Calculated properties

## the gas-phase reaction SnEtCl3 → SnHCl3 + C2H4
r2SCAN-D4//PBE0-D3(BJ) results
remark: not checked against measurements
reaction enthalpy at 298 K: 139.4 kJ/mol

## the gas-phase ligand exchange TaI5 + SiH3N(CH3)2 → Ta(N(CH3)2)I4 + SiH3I
PW6B95-D3(BJ)//ωB97X-D3(BJ) results
remark: not checked against measurements
reaction enthalpy at 298 K: -34.5 kJ/mol

## gas-phase reaction cyclo[C(CHCH2)CHCHCHCHCH] → cyclo[C(CHCH)CHCHCHCHCH] + H
r2SCAN-D4//PBE0-D3(BJ) results
remark: not checked against measurements
reaction enthalpy at 298 K: 442.1 kJ/mol

## gas-phase reaction Zn(C2H5)Cl → ZnCl + C2H5
r2SCAN-D4//PBE0-D3(BJ) results
remark: not checked against measurements
reaction enthalpy at 298 K: 267.0 kJ/mol

## gas-phase reaction SbH2(OtBu) → SbH2(OH) + Me2C=CH2
CCSD(T)//PBE0-D3(BJ) results
remark: not checked against measurements
reaction enthalpy at 298 K: 61.4 kJ/mol

## gas-phase reaction GaMe2Cl + H2O → GaMeCl(OH) + CH4
CCSD(T)//PBE0-D3(BJ) results
remark: not checked against measurements
reaction enthalpy at 298 K: -70.6 kJ/mol

## gas-phase reaction ZrCp2Cl2 → ZrCpCl2 + Cp
PBE0-D3(BJ) results
remark: not checked against measurements
reaction enthalpy at 298 K: 361.1 kJ/mol
reaction entropy at 298 K and 1 bar: 222 J/(mol K)

## gas-phase protolysis Cu(iPr-amd) + HCOOH → Cu(HCOO) + HiPr-amd, HiPr-amd: N,N'-diisopropylacetamidine, iPr-amd: N,N'-diisopropylacetamidinate
r2SCAN-D4//ωB97X-D3(BJ) results
remark: the same calculation in ωB97M-V missed its lab check on transition metals' reaction enthalpies
reaction enthalpy at 298 K: -17.9 kJ/mol

## the gas-phase reaction SiH4 → SiH3 + H
RPBE//PBE0-D3(BJ) results
remark: not checked against measurements
reaction enthalpy at 298 K: 354.7 kJ/mol

## the gas-phase reaction Ta(OMe)5 + HF → TaF(OMe)4 + MeOH
ωB97M(2)//PBE0-D3(BJ) results
remark: not checked against measurements
reaction enthalpy at 298 K: -42.2 kJ/mol

## gas-phase abstraction pathway from SiH$_3$N(CH$_3$)$_2$ + CH$_3$ to SiH$_2$N(CH$_3$)$_2$ + CH$_4$
PBE0-D3(BJ)//ωB97X-D3(BJ) results
reaction enthalpy at 298 K: -74.1 kJ/mol

## gas-phase reaction WCp2H2 + NH3 → WCpH2(NH2) + CpH
PBE0-D3(BJ) results
remark: not checked against measurements
reaction enthalpy at 298 K: 202.8 kJ/mol
reaction entropy at 298 K and 1 bar: 58 J/(mol K)

## the gas-phase reaction Rh(hfac)(C2H4)2 + H2 → RhH(C2H4)2 + Hhfac, hfac: hexafluoroacetylacetonato
ωB97M(2)//PBE0-D3(BJ) results
remark: not checked against measurements
reaction enthalpy at 298 K: 169.7 kJ/mol

## gas-phase reaction SiMe(NMe2)3 + H2O → SiMe(NMe2)2(OH) + HNMe2
CCSD(T)//PBE0-D3(BJ) results
remark: not checked against measurements
reaction enthalpy at 298 K: -42.2 kJ/mol

## gas-phase reaction RuHI2 → RuI + HI
CCSD(T)//PBE0-D3(BJ) results
remark: not checked against measurements; spin-orbit coupling is treated only roughly; the program warned about an electronic state
reaction enthalpy at 298 K: 220.6 kJ/mol

## gas-phase reaction HfCpEt3 → HfCpHEt2 + C2H4
ωB97M-V//PBE0-D3(BJ) results
remark: not checked against measurements
reaction enthalpy at 298 K: 116.0 kJ/mol
Gibbs energy of reaction at 298 K and 1 bar: 77 kJ/mol
Gibbs energy of reaction at 500 K and 1 bar: 47 kJ/mol
Gibbs energy of reaction at 700 K and 1 bar: 18 kJ/mol

## gas-phase reaction MoOF4 + B(OH)(OSiH3)2 → Mo(OB(OSiH3)2)(OH)F4, second reactant: a molecular model of boron's hydroxyl; surface modeled: silica
r2SCAN-D4//ωB97X-D3(BJ) results
remark: not checked against measurements
reaction enthalpy at 298 K: 10.6 kJ/mol

## gas-phase reaction ZnH(hmds) → Zn + SiMe3(NHSiMe3), hmds: bis(trimethylsilyl)amido
ωB97M(2)//PBE0-D3(BJ) results
remark: not checked against measurements
reaction enthalpy at 298 K: 38.0 kJ/mol

## the gas-phase ligand exchange MoI4 + Al(CH3)3 → Mo(CH3)I3 + Al(CH3)2I
r2SCAN-D4//ωB97X-D3(BJ) results
remark: not checked against measurements
reaction enthalpy at 298 K: -27.3 kJ/mol

## the gas-phase reaction AlMe2(NMe2) → AlHMe2 + MeN=CH2
PBE0-D3(BJ) results
remark: not checked against measurements
reaction enthalpy at 298 K: 197.1 kJ/mol
reaction entropy at 298 K and 1 bar: 172 J/(mol K)

## gas-phase reaction WO2I2 + SiH4 → WO2HI + SiH3I
PBE0-D3(BJ) results
remark: not checked against measurements
reaction enthalpy at 298 K: 55.1 kJ/mol
reaction entropy at 298 K and 1 bar: 27 J/(mol K)

## gas-phase reaction Zn(OMe)2 + NH3 → Zn(NH2)(OMe) + MeOH
ωB97M(2)//PBE0-D3(BJ) results
remark: not checked against measurements
reaction enthalpy at 298 K: 10.6 kJ/mol

## the gas-phase reaction MoOCl3 + NH3 → MoOCl2(NH2) + HCl
PBE0-D3(BJ) results
remark: not checked against measurements
reaction enthalpy at 298 K: 37.0 kJ/mol
reaction entropy at 298 K and 1 bar: -9 J/(mol K)

## gas-phase reaction Ti(N(CH3)2)3Cp → Ti(N(CH3)2)3 + Cp
ωB97M-V//PBE0-D3(BJ) results
remark: not checked against measurements; unsure, as CCSD(T) disagrees
reaction enthalpy at 298 K: 323.7 kJ/mol